Calculated properties

Cu3Mg3S4Te2 in #156, 4 GPa by HSE06 => computed band gap 0.00 eV
MgZnO2 in P4/mmm by r2SCAN => E_f -2.30 eV per atom